Computed values

Task: estimate the r2SCAN+rVV10 result for GaBi3Te6 (#36).
Answer: electron mass (along a) 0.12 m_e, electron mass (along b) 0.40 m_e and electron mass (along c) 1.4 m_e

Q: What does r²SCAN give for RhMgSb (#216)?
A: The plasma frequency is 6.72 eV, the rms Fermi velocity is 7.87 ×10⁵ m/s and the resistivity times mean free path is 8.80 ×10⁻¹⁶ Ω m².

Task: estimate the r2SCAN+U result for Ti3O5F (P-1).
Answer: Curie temperature 5.4 K, mean field temperature 12 K, Curie Weiss temperature 12 K, magnon bandwidth 13 meV, spin wave stiffness 10 meV Å² and exchange stiffness 0.04 pJ/m

Q: What does r²SCAN give for GaIn4Mg3Ba2 (#115)?
A: The elastic constant (C11) is 60.5 GPa, the elastic constant (C12) is 17.2 GPa, the elastic constant (C13) is 29.4 GPa, the elastic constant (C33) is 61.2 GPa, the elastic constant (C44) is 22.4 GPa and the elastic constant (C66) is 23.7 GPa.